Q: What does PBEsol ΔSCF on r2SCAN+rVV10 geometries give for an N atom (in C12H34HfN4; bonded to H, 2 C and Hf; donating an H bond to O; N-C 1.48 Å, N-Hf 2.30 Å) of reacted Hf(NEtMe)4 (turned into C12H34HfN4 (with H2 from the slab, on O)) on α-cristobalite SiO2(101) surface with 4.9 single silanol groups per nm² (0.61 nm⁻² coverage) (remark: not checked against measurements; other products may be lower)?
A: The core-level N 1s binding-energy shift (relative to N bonded to 2 C and Hf in gaseous Hf(NEtMe)4) is 2.21 eV.

Task: estimate the PBEsol ΔSCF on r2SCAN+rVV10 geometries result for an N atom (bonded to H, C and N; donating an H bond to O) of intact adsorbed 1,2,4-triazole on amorphous Al2O3 with 7.2 OH per nm² (coverage 0.90 per nm²) (remark: not checked against measurements; one small patch, and a learned potential made the glass; the surface is metastable, as it has a lower form).
Answer: core-level N 1s binding-energy shift (relative to N bonded to H, C and N in gaseous triazole) -0.75 eV

Task: estimate the PBEsol ΔSCF on r2SCAN+rVV10 geometries result for an N atom (in C6H17N3Si; bonded to 2 C and Si) of reacted SiH(NMe2)3 (split into C6H18N3Si (on W) and H (on W)) on clean (110) surface of tungsten (0.88 nm⁻² coverage) (remark: not checked against measurements; other products may be lower; the hole is probably overscreened in this small cell).
Answer: core-level N 1s binding-energy shift (relative to N bonded to 2 C and Si in gaseous SiH(NMe2)3, after adding the adsorbate-free surface's work function) -0.31 eV

Task: estimate the r2SCAN ΔSCF on r2SCAN+rVV10 geometries result for an N atom (in C2H7InNO; bonded to 2 C and In, and to Ga of the surface) of the adsorbed product of the step O-In(NMe2)2* + H2O → O-In(NMe2)(OH)* + HNMe2 (earlier: In(NMe2)3 monomer binds at O-H and loses NMe2 as HNMe2) on amorphous InGaZnO4 with 6.9 OH groups/nm² (0.86 nm⁻² coverage) (remark: not checked against measurements; one small patch, and a learned potential made the glass; the surface is metastable, as it has a lower form; the product may have lower forms).
Answer: core-level N 1s binding-energy shift (relative to N bonded to 2 C and In in gaseous In(NMe2)3) 0.55 eV, initial-state part of the N 1s shift (relative to N bonded to 2 C and In in gaseous In(NMe2)3) 1.42 eV and final-state (screening) part of the N 1s shift (relative to N bonded to 2 C and In in gaseous In(NMe2)3) -0.87 eV

Q: What does HSE06 ΔSCF on r2SCAN+rVV10 geometries give for an N atom (in BClH2N; bonded to 2 H and B; donating an H bond to N) of the adsorbed product of the step N-BCl2* + NH3 → N-BCl(NH2)* + HCl (earlier: BCl3 binds at N-H and loses Cl as HCl) on NH2/NH-terminated β-Si3N4(0001) with 6.0 NH2 nm⁻² and 6.0 NH nm⁻² (0.67 nm⁻² coverage) (remark: not checked against measurements; the product may have lower forms)?
A: The core-level N 1s binding-energy shift (relative to N bonded to 3 H in gaseous NH3) is -2.99 eV.

Q: What does r2SCAN ΔSCF give for an N atom (bonded to 1 N at 1.38 Å and 3 Ti at 2.10 to 2.25 Å; bonded to the added N; in the electrode's outer plane) at interstitial N (1.2 Å outside the electrode's outer plane) in a stack of amorphous HfO2 sandwiched between TiN(001) electrodes with 5.2 additional O atoms/nm² (remark: atoms' shifts narrowly missed their lab check; one small model of the interface; the stack has a lower, rebuilt form; includes a wider rearrangement of the stack)?
A: The core-level N 1s binding-energy shift (relative to the same atom without the defect) is 1.36 eV.

Q: What does RPBE ΔSCF on r2SCAN+rVV10 geometries give for an N atom (in C8H24N4Ta; bonded to 2 C and Ta, and to Ru of the surface; one of 3 alike) of the adsorbed product of the step Ta(NMe2)5 → Ta(NMe2)4* + NMe2* on clean (0001) surface of ruthenium (0.99 nm⁻² coverage) (remark: not checked against measurements; the product may have lower forms)?
A: The core-level N 1s binding-energy shift (relative to N bonded to 2 C and Ta in gaseous Ta(NMe2)5, the mean over its unlike such atoms, after adding the adsorbate-free surface's work function) is 1.11 eV.

Q: What does HSE06 ΔSCF on r2SCAN geometries give for a Sc dopant on an Al site in wurtzite AlN (charge 0, atom: N with 3 Al at 1.86 to 1.88 Å and 1 Sc at 2.04 Å, 2.0 Å from the defect) (remark: such values missed their lab check)?
A: The core-level N 1s binding-energy shift (relative to the perfect crystal) is -0.38 eV.

Task: estimate the r2SCAN ΔSCF result for C on B's site next to O on N's site in BN (space group F-43m) (charge 0, atom: N with 1 C at 1.46 Å and 3 B at 1.54 to 1.58 Å, 1.5 Å from the defect) (remark: such values missed their lab check).
Answer: core-level N 1s binding-energy shift (relative to the perfect crystal) 0.71 eV, initial-state part of the N 1s shift (relative to the perfect crystal) 0.77 eV and final-state (screening) part of the N 1s shift (relative to the perfect crystal) -0.06 eV

Task: estimate the PBEsol ΔSCF on r2SCAN geometries result for a N vacancy in sinoite (Si2N2O) (charge +1, atom: N with 3 Si at 1.70 to 1.75 Å, 2.7 Å from the defect) (remark: such values missed their lab check).
Answer: core-level N 1s binding-energy shift (relative to the perfect crystal) 0.82 eV

Task: estimate the PBEsol ΔSCF on r2SCAN+rVV10 geometries result for an N atom (bonded to 2 C and Zr; one of 2 alike) of intact adsorbed Zr(NMe2)4 on Ir(111), with a quarter layer of O in fcc hollows (2×2) (coverage 0.98 per nm²) (remark: not checked against measurements).
Answer: core-level N 1s binding-energy shift (relative to N bonded to 2 C and Zr in gaseous Zr(NMe2)4, after adding the adsorbate-free surface's work function) 0.27 eV

Q: What does HSE06 ΔSCF give for an N atom (bonded to 3 Si at 1.72 to 1.77 Å; 3.2 Å into the amorphous Si2N2O from the interface) in a stack of Si(001) with an overlayer of Si2N2O (remark: atoms' shifts narrowly missed their lab check; one small model of the interface)?
A: The core-level N 1s binding-energy shift (relative to the mean line inside the amorphous Si2N2O) is 0.00 eV.

Q: What does PBEsol ΔSCF on r2SCAN+rVV10 geometries give for an N atom (bonded to 2 H and C, and to Cu of the surface) of intact adsorbed MeNH2 on bare Cu(111) (coverage 1.14 per nm²) (remark: not checked against measurements)?
A: The core-level N 1s binding-energy shift (relative to N bonded to 2 H and C in gaseous MeNH2, after adding the adsorbate-free surface's work function) is -0.37 eV.

Task: estimate the r2SCAN ΔSCF result for a vacancy of Ga next to interstitial H in wurtzite GaN (space group P63mc) (charge -2, atom: N with 3 Ga at 1.86 Å, 2.1 Å from the defect) (remark: such values missed their lab check).
Answer: core-level N 1s binding-energy shift (relative to the perfect crystal) -2.09 eV, initial-state part of the N 1s shift (relative to the perfect crystal) -2.12 eV and final-state (screening) part of the N 1s shift (relative to the perfect crystal) 0.03 eV

Q: What does r2SCAN ΔSCF on r2SCAN+rVV10 geometries give for an N atom (bonded to 2 C and Zr; accepting an H bond from O) of intact adsorbed Zr(NMe2)4 on amorphous HfO2 with 6.7 OH groups/nm² (0.84 nm⁻² coverage) (remark: not checked against measurements; one small patch, and a learned potential made the glass; at best metastable, as a reacted form is lower; a bond of the surface opens)?
A: The core-level N 1s binding-energy shift (relative to N bonded to 2 C and Zr in gaseous Zr(NMe2)4) is -0.25 eV, the initial-state part of the N 1s shift (relative to N bonded to 2 C and Zr in gaseous Zr(NMe2)4) is 0.61 eV and the final-state (screening) part of the N 1s shift (relative to N bonded to 2 C and Zr in gaseous Zr(NMe2)4) is -0.86 eV.

Task: estimate the PBEsol ΔSCF on r2SCAN geometries result for a N dopant on an As site next to a Si dopant on a Ga site in zinc-blende GaAs (charge -1, atom: N with 1 Si at 1.72 Å and 2 Ga at 1.96 to 1.97 Å, part of the defect) (remark: such values missed their lab check; one k-point can split like atoms by about 0.3 eV).
Answer: core-level N 1s binding-energy shift (relative to N on As's site at charge 0) -1.07 eV